Calculated properties

| Crystal | System | Method | Remark | Result |
|---|---|---|---|---|
| rock salt AlN with B on 2.08% of the cation sites | stress-free, one quasi-random Al47BN48 cell | DFT-LDA | not checked against measurements | a lattice parameter 4.012 Å |
| beryllium-doped wurtzite ZnO (25% of cation sites) | (0001) growth plane, -3% biaxial strain, disorder represented by a single quasi-random Zn36Be12O48 supercell | r2SCAN+rVV10 | not checked against measurements | basal-plane static dielectric constant at fixed strain 7.93; static relative permittivity εr along c at constant strain 9.62 |
| clean AlN(10-10) | C atom (in CF; bonded to F, and to N and Al of the surface) of reacted CF2 (split into CF (on Al and N) and F (on Al)), 1.08 nm⁻² coverage | r2SCAN ΔSCF on r2SCAN+rVV10 geometries | not checked against measurements; other products may be lower; less sure, as electrons probably drifted into a level that the hole pulls down | ΔBE(C 1s) vs. gas-phase CF2 (reference C bonded to 2 F) -6.31 eV; core-hole screening part of the C 1s CLS relative to C coordinated to 2 F in an isolated CF2 molecule -3.97 eV |
| dissociation of adsorbed Ir(CF3C(O)CC(CF3)O) into Ir* and CF3C(O)CC(CF3)O* on Ir(211) | - | rev-vdW-DF2 | the barrier may be too low, as DFT didn't follow the whole path | stretched Ir-O bond length in the TS geometry (bond breaking) 2.54 Å; magnitude of the imaginary vibrational wavenumber at the saddle point, slab kept rigid 18 1/cm; net charge on the adsorbate at the saddle point (Bader partitioning) -1.01 e; ZPE correction to Ea,fwd -0.05 eV |